{"formula": "LaMgSi", "sg": "I4/mmm", "xc": "r2SCAN", "EFG tensor eigenvalue V_zz for La [×10²¹ V/m²]": 4.34, "(V_xx − V_yy)/V_zz at the La site": 0.00, "unsigned quadrupole coupling constant (QCC) of La [MHz]": 21.6, "highest nuclear quadrupole resonance frequency of lanthanum [MHz]": 4.64, "EFG tensor eigenvalue V_zz for Mg [×10²¹ V/m²]": -0.25, "(V_xx − V_yy)/V_zz at the Mg site": 0.86}
{"formula": "BaSnP2", "sg": "I-42d", "xc": "r²SCAN+rVV10", "EFG tensor eigenvalue V_zz for P [×10²¹ V/m²]": 6.90, "(V_xx − V_yy)/V_zz at the P site": 0.86}
{"formula": "ScCuSi2", "sg": "Cmcm", "xc": "r2SCAN", "EFG tensor eigenvalue V_zz for Sc [×10²¹ V/m²]": 1.31, "(V_xx − V_yy)/V_zz at the Sc site": 0.13, "unsigned quadrupole coupling constant (QCC) of Sc [MHz]": 6.95, "highest nuclear quadrupole resonance frequency of scandium [MHz]": 1.49, "EFG tensor eigenvalue V_zz for Cu [×10²¹ V/m²]": -1.06, "(V_xx − V_yy)/V_zz at the Cu site": 0.94}
{"formula": "C6H12PON3", "sg": "R3m", "xc": "r²SCAN+rVV10", "EFG tensor eigenvalue V_zz for N [×10²¹ V/m²]": -10.9, "(V_xx − V_yy)/V_zz at the N site": 0.19, "unsigned quadrupole coupling constant (QCC) of N [MHz]": 5.38, "highest nuclear quadrupole resonance frequency of nitrogen [MHz]": 4.29}
{"formula": "Na2CoS2", "sg": "Ibam", "xc": "r2SCAN", "EFG tensor eigenvalue V_zz for Na [×10²¹ V/m²]": -0.74, "(V_xx − V_yy)/V_zz at the Na site": 0.51, "unsigned quadrupole coupling constant (QCC) of Na [MHz]": 1.86, "highest nuclear quadrupole resonance frequency of sodium [MHz]": 0.967, "EFG tensor eigenvalue V_zz for Co [×10²¹ V/m²]": 1.11, "(V_xx − V_yy)/V_zz at the Co site": 0.09}
{"formula": "MnBPO4(OH)2", "sg": "P3121", "xc": "r²SCAN+U", "EFG tensor eigenvalue V_zz for B [×10²¹ V/m²]": -0.35, "(V_xx − V_yy)/V_zz at the B site": 0.83, "unsigned quadrupole coupling constant (QCC) of B [MHz]": 0.346, "highest nuclear quadrupole resonance frequency of boron [MHz]": 0.192, "EFG tensor eigenvalue V_zz for P [×10²¹ V/m²]": -2.13, "(V_xx − V_yy)/V_zz at the P site": 0.58}
{"formula": "HgGe2Br4", "sg": "Cm", "xc": "r²SCAN+rVV10", "EFG tensor eigenvalue V_zz for Ge [×10²¹ V/m²]": 8.48, "(V_xx − V_yy)/V_zz at the Ge site": 0.62, "unsigned quadrupole coupling constant (QCC) of Ge [MHz]": 40.2, "highest nuclear quadrupole resonance frequency of germanium [MHz]": 6.49}
{"formula": "Sr2Pt4Al3", "sg": "Cmce", "xc": "r2SCAN", "EFG tensor eigenvalue V_zz for Sr [×10²¹ V/m²]": 1.40, "(V_xx − V_yy)/V_zz at the Sr site": 0.51, "unsigned quadrupole coupling constant (QCC) of Sr [MHz]": 10.3, "highest nuclear quadrupole resonance frequency of strontium [MHz]": 1.68}